Calculated properties

[DFT (r2SCAN)] HfW3C4 (C2/m), (010) facet, d_slab = 6.2 Å: D(E) averaged from about 0.2 eV below to about 0.2 eV above EF = 0.458 states/eV per atom
[HSE12s] Ta4Rh5In (P4/mmm), (110) facet, d_slab = 4.1 Å: D(E) averaged from about 0.2 eV below to about 0.2 eV above EF = 0.618 states/eV per atom
[hybrid DFT (HSE06)] NbW (P4/nmm), (001) facet, d_slab = 6.5 Å: D(E) averaged from about 0.2 eV below to about 0.2 eV above EF = 1.154 states/eV per atom
[DFT (r2SCAN)] Y2IrGa3 (P6_3/mmc), (10-10) facet, d_slab = 4.7 Å: D(E) averaged from about 0.2 eV below to about 0.2 eV above EF = 0.728 states/eV per atom
[BLYP] Co3Ag2Cu2 (I4mm): D(E) averaged from about 0.2 eV below to about 0.2 eV above EF = 0.871 states/eV per atom, spin polarization near the Fermi level = -66.27 %, largest atomic spin magnetic moment = 1.590 Bohr magnetons
[DFT (PBEsol)] elemental tantalum (Ta) (Im-3m), (001) facet, d_slab = 4.9 Å: D(E) averaged from about 0.2 eV below to about 0.2 eV above EF = 0.779 states/eV per atom
[rMS-RPBEl] Ta2MoGa (P4/mmm), (110) facet, d_slab = 7.0 Å: D(E) averaged from about 0.2 eV below to about 0.2 eV above EF = 0.732 states/eV per atom
[DFT (r2SCAN)] Ta3TiC4 (R-3m): D(E) averaged from about 0.2 eV below to about 0.2 eV above EF = 0.287 states/eV per atom
[hybrid DFT (HSE06)] ZrCrB (P4/nmm), (001) facet, d_slab = 6.7 Å: D(E) averaged from about 0.2 eV below to about 0.2 eV above EF = 0.689 states/eV per atom
[DFT-LDA] Y3ScIr4 (P4/mmm) (remark: doubtful): D(E) averaged from about 0.2 eV below to about 0.2 eV above EF = 0.352 states/eV per atom
[SOGGA] La6Al7 (R-3m), (10-11) facet, d_slab = 14.9 Å: D(E) averaged from about 0.2 eV below to about 0.2 eV above EF = 0.890 states/eV per atom
[rVV10] NbAu (Cmme): D(E) averaged from about 0.2 eV below to about 0.2 eV above EF = 0.660 states/eV per atom, average band velocity magnitude at EF = 5.079 10⁵ m/s